Computed values

Formula  Symmetry  System  lab value  Method  Result
MgO2  Pnnm  -  MgO2 (Pa-3): density 3.3 g/cm³, cohesive energy 303.6 kcal/mol (single crystal, atomization enthalpy at 298.15 K)  DFT (r2SCAN)  density 3.25 g/cm³; energy above competing phases 148 meV/atom; cohesive energy 4.31 eV/atom
KBaSnNbO6  F-43m  -  -  DFT (r2SCAN)  volume 13.4 Å³/atom
Al10 F36 Mg1 Ni1 Tl2 (011) surface  P$\bar{1}$, No. 2  -  -  DFT (r2SCAN)  surface energy 0.90 J/m2
hexagonal divanadium nitride  -  -  -  DFT (r2SCAN)  phonon-limited resistivity at 300 K along the best direction 30.49 μΩ cm
H1 Na3 Te1  Pm$\bar{3}$m, No. 221  temperature: 300  -  derived from AMSET without the carriers' screening of phonons (r2SCAN's bands fitted to HSE06's, with spin-orbit coupling), and from the phonons' Boltzmann equation (r2SCAN)  peak figure of merit with holes at 900 K for the lattice scaled from 300 K 1.23
Po1 Sn1  P2$_{1}$3, No. 198  -  -  DFT (r2SCAN)  calculated band gap 0.80 eV
titanium niobium nitride (TiNbN$_{2}$)  R$\bar{3}$m, No. 166  -  -  DFT (r2SCAN)  density 6.94 g/cm³; energy above competing phases 98 meV/atom; cohesive energy 6.71 eV/atom; states at Fermi level 0.41 per eV per atom
Br5 Ca4 Sb1  C2/m, No. 12  -  -  r2SCAN+rVV10  calculated band gap 1.57 eV